DFT (PBEsol) predicts that a neutral Nb-on-Na antisite in cubic Na$_3$NbSe$_4$ in I-43m, no. 217 (32-atom cell, chemical potentials of the pure elements) has a defect formation enthalpy ΔH$_f$ of 2.67 eV.
DFT (r2SCAN) gives Ga at the Fe position (site 4 of 4) in cubic Fe$_{13}$Ge$_3$ in Pm-3m, no. 221 (site fraction 1/26) (remark: doubtful) a net spin magnetic moment per cell of 63.23 μB.
PBEsol+D3 gives the tetragonal MgAu$_2$Bi(110) surface in P4/mmm, no. 123 (7.3-Å-thick slab) (remark: doubtful) a vacuum work function of 4.32 eV.
hybrid DFT (HSE06) predicts that the monoclinic lutetium pyrosilicate(010) surface in P2$_1$/c, no. 14 (10.6-Å-thick slab) has an electron affinity χ of 2.10 eV.
DFT (r2SCAN) gives the neutral Cu interstitial in cubic perovskite barium stannate (40-atom simulation cell) a computed largest eigenvalue gap in the neighborhood of the Fermi level of 1.221 eV and a computed occupied-unoccupied gap of 0.000 eV. In experiments on undoped BaSnO3 (perovskite, Pm-3m), the band gap is 3.1 eV.
DFT (r2SCAN) predicts that the orthorhombic Pt$_2$Cu(001) surface in Cmcm, no. 63 (9.7-Å-thick slab) has a surface energy per unit area of 2.09 J/m².
DFT (PBEsol) gives a neutral S vacancy (site 1 of 5) in trigonal MgZn$_5$S$_5$Te in P3m1, no. 156 (48-atom cell, chemical potentials of the pure elements) a defect formation enthalpy ΔH$_f$ of 3.74 eV.
hybrid DFT (HSE06) gives O at the N position in tetragonal CaCo$_2$Si$_2$N in I4/mmm, no. 139 (site fraction 1/5) a density of states within about 0.4 eV of the Fermi energy of 0.351 states/eV per atom.
DFT (r2SCAN) predicts that Au at the Pd position in Heusler TiPd$_2$In (site fraction 1/16) has a density of states within about 0.4 eV of the Fermi energy of 0.706 states/eV per atom.
hybrid DFT (HSE06) gives CsNiC3N3S3 in P21/c a lattice constant a of 5.597 Å, a b of 13.85 Å and a cell parameter along the c axis of 13.39 Å.
DFT (r2SCAN) predicts that Ti at the Ta position (site 3 of 3) in monoclinic Ta$_5$Mo$_3$ in C2/m, no. 12 (site fraction 1/15) has a substitutional energy of 0.19 eV.
DFT (r2SCAN) predicts that the cubic MgScPtAu(110) surface in F-43m, no. 216 (4.6-Å-thick slab) has a mean nearest-neighbour (NN) spacing of 2.661 Å, a height difference between the highest and lowest nuclei in the film of 2.503 Å and a shortest interatomic distance of 2.589 Å.
r2SCAN+SOC predicts that a sheet of Zr3TaTe8 in R-3m (2 layers) has a vacuum work function of 4.74 eV.
hybrid DFT (HSE06) gives Sb at the Te position (site 5 of 5) in trigonal Sn$_4$Ge$_2$STe$_5$ in P3m1, no. 156 (site fraction 1/20) (remark: doubtful: the cells may differ in a second way, such as a distortion that only some of them made, so their differences needn't come from the stated change) a computed largest eigenvalue gap in the neighborhood of the Fermi level of 0.469 eV.
vdW-DF predicts that the (11-20) surface of Ta6Nb in R-3 (12.3 Å film) has a computed bandgap energy of 0.00 eV.
DFT (r2SCAN) predicts that the hexagonal Mg$_6$In$_2$Ga(10-10) surface in P-62m, no. 189 (6.9-Å-thick slab) has a vacuum work function of 3.99 eV.